crystal & symmetry & functional & remark & result \\
\hline
tetragonal Ti$_6$Al$_7$ & P4/m & r2SCAN & - & site magnetic moment (max.) 0.39 Bohr magnetons; saturation magnetisation μ_0M_s 0.00 T; absolute value of the spin polarization at E$_F$ 0.00 % \\
Ba3ZnRu2O9 & P63/mmc & r2SCAN & - & site magnetic moment (max.) 1.41 Bohr magnetons; saturation magnetisation μ_0M_s 0.00 T; energy gain of the FM state over the most stable alternative spin configuration -83 meV per magnetic atom \\
monoclinic AgV$_4$O$_{10}$ & Cm & r2SCAN & the magnetic order is undecided & site magnetic moment (max.) 0.28 Bohr magnetons; saturation magnetisation μ_0M_s 0.06 T; absolute value of the spin polarization at E$_F$ 100 %; energy gain of the FM state over the most stable alternative spin configuration 0.0 meV per magnetic atom \\
monoclinic K$_2$MoF$_5$ & C2/c & r2SCAN+U & - & site magnetic moment (max.) 1.73 Bohr magnetons; saturation magnetisation μ_0M_s 0.00 T; energy gain of the FM state over the most stable alternative spin configuration -2 meV per magnetic atom \\
monoclinic Sr$_2$Ru$_3$O$_{10}$ & C2/m & r2SCAN+rVV10 & - & site magnetic moment (max.) 1.21 Bohr magnetons; saturation magnetisation μ_0M_s 0.00 T \\
monoclinic CoMnSb$_2$O$_6$ & C2/c & r2SCAN+U & - & site magnetic moment (max.) 2.72 Bohr magnetons; saturation magnetisation μ_0M_s 0.00 T; energy gain of the FM state over the most stable alternative spin configuration -4 meV per magnetic atom \\
Sr8Ca15MnSb16 & Cm & HSEsol & - & site magnetic moment (max.) 4.60 Bohr magnetons; saturation magnetisation μ_0M_s 0.04 T \\
rhombohedral Ba$_2$Ni$_2$Ir & R-3m & r2SCAN+rVV10 & the magnetic order is undecided & site magnetic moment (max.) 0.04 Bohr magnetons; saturation magnetisation μ_0M_s 0.06 T; absolute value of the spin polarization at E$_F$ 19 % \\